We ran r²SCAN on Y2TaNbO8 (space group P1) and found that its computed band gap is 3.07 eV. When Ru2CoNi3Al6 (space group Cmmm) is calculated with GGA-PBEsol, the density of states within about 0.4 eV of the Fermi level is 0.417 states/eV per atom. When neutral Te on the Hg site in Cd₂HgZnTe₄ (space group No. 82) (40-atom cell, chemical potentials of the pure elements) is calculated with GGA-PBE, the defect formation energy is 1.52 eV. When ZrMoN₂ (space group No. 187) is calculated with GGA-PBEsol, the density of states within about 0.2 eV of the Fermi level is 0.427 states/eV per atom and the mean Fermi velocity is 4.593 10⁵ m/s. When MnP-type WP (001) (space group No. 62) (t_film = 9.3 Å) is calculated with vdW-DF-cx (remark: doubtful: it includes the strain energy of another functional's geometry), the surface energy is 2.67 J/m². We ran GGA-PBEsol on Zr2AsP3S12 (space group Pm) (remark: doubtful: it includes the strain energy of another functional's geometry) and found that its energy of mixing from ZrP2S6 and ZrAs2S6 in the P42/m structure is 1.303 meV/atom. We ran LDA on a neutral Al vacancy defect in Al₂Ni (space group No. 164) (27 atoms per supercell) and found that its density of states within about 0.4 eV of the Fermi level is 0.465 states/eV per atom. When the (010) surface of GaAl2PAs2 (space group Imm2) (12.0 Å film) is calculated with HSE06@PBE, the ionization potential is 5.67 eV.